Computed values

According to r2SCAN, a (111) slab of cubic double perovskite barium magnesium rhenium oxide (half a layer of Mg termination above BaO3) has a tensile surface stress averaged over directions of -1.1 N/m.

According to r2SCAN, the (11-20) surface of K6MgO4 (P63mc) (ending in K over KO) (remark: The ionisation energy lies outside the usual range, so it may be wrong) has a tensile surface stress averaged over directions of 0.1 N/m.

According to r2SCAN, a (111) slab of Sr2GeO4 (strontium orthogermanate) (#70) (Sr termination above O) has a tensile surface stress averaged over directions of 0.6 N/m.

According to r²SCAN+rVV10, a (001) slab of Tl4Nb2S11 (#2) (S termination above Tl) has a tensile surface stress averaged over directions of 0.3 N/m.

At the r2SCAN level, a (010) slab of Tm2Al3Si2 (#12) (Tm2Al3Si2 termination above Tm2Al3Si2) shows a tensile surface stress averaged over directions of 2.3 N/m.

At the r2SCAN level, a (001) slab of ZrPdSi (#62) (Pd termination above Si) shows a tensile surface stress averaged over directions of 1.4 N/m.

According to r2SCAN, a (110) slab of V5S4 (#87) (S termination above V) has a tensile surface stress averaged over directions of -0.8 N/m.

At the r2SCAN level, a (010) slab of antiferroelectric potassium cyanide (KCN termination above KCN) shows a tensile surface stress averaged over directions of 0.3 N/m.